Calculated properties

Ni2IrZn3 in P-3m1, #164 | r²SCAN | colour CIELAB (L*): 81 | colour CIELAB (a*): -1 | colour CIELAB (b*): 7 | colour CIELAB (C*): 7
Mo5Al in C2/m, #12 | r²SCAN | colour CIELAB (L*): 82 | colour CIELAB (a*): 0.00 | colour CIELAB (b*): 2 | colour CIELAB (C*): 2
CoRh4Al5 in P4/mmm, #123 | r²SCAN | colour CIELAB (L*): 73 | colour CIELAB (a*): 2 | colour CIELAB (b*): 4 | colour CIELAB (C*): 5
YAu5 in Cm | r²SCAN | colour CIELAB (L*): 79 | colour CIELAB (a*): -1 | colour CIELAB (b*): -2 | colour CIELAB (C*): 3
YRuGa5 in P4/mmm | r²SCAN | colour CIELAB (L*): 76 | colour CIELAB (a*): 4 | colour CIELAB (b*): -2 | colour CIELAB (C*): 5
Y3MgC3 in Pmma, #51 | r2SCAN+rVV10 | colour CIELAB (L*): 63 | colour CIELAB (a*): 5 | colour CIELAB (b*): -4 | colour CIELAB (C*): 6
YGe2 in Cmmm | r²SCAN | colour CIELAB (L*): 80 | colour CIELAB (a*): 2 | colour CIELAB (b*): 5 | colour CIELAB (C*): 5
W4Mo5 in I4/mmm, #139 | r²SCAN | colour CIELAB (L*): 80 | colour CIELAB (a*): 1 | colour CIELAB (b*): 1 | colour CIELAB (C*): 1
BaPt2Al in Pmmn | r²SCAN | colour CIELAB (L*): 78 | colour CIELAB (a*): 4 | colour CIELAB (b*): 5 | colour CIELAB (C*): 7
MgZr2Pd3 in P4/mmm, #123 | r²SCAN | colour CIELAB (L*): 78 | colour CIELAB (a*): 3 | colour CIELAB (b*): 21 | colour CIELAB (C*): 21
MgPdSi2 in P2_1/m, #11 | r²SCAN | colour CIELAB (L*): 75 | colour CIELAB (a*): -1 | colour CIELAB (b*): 0.00 | colour CIELAB (C*): 1
Sc3Cu2Ga3 in Cmcm | r²SCAN | colour CIELAB (L*): 75 | colour CIELAB (a*): 2 | colour CIELAB (b*): 7 | colour CIELAB (C*): 7
Hf3CoPd2Zn3 in P-62m, #189 | r²SCAN | colour CIELAB (L*): 75 | colour CIELAB (a*): 1 | colour CIELAB (b*): -1 | colour CIELAB (C*): 1
Nb6PtC4 in Cmcm, #63 | r²SCAN | colour CIELAB (L*): 77 | colour CIELAB (a*): -2 | colour CIELAB (b*): 3 | colour CIELAB (C*): 4
Mg2Ag4Ga5 in Immm | r²SCAN | colour CIELAB (L*): 90 | colour CIELAB (a*): -1 | colour CIELAB (b*): 0.00 | colour CIELAB (C*): 1
LaY2Rh2 in Cmcm, #63 | r²SCAN | colour CIELAB (L*): 76 | colour CIELAB (a*): 1 | colour CIELAB (b*): 0.00 | colour CIELAB (C*): 1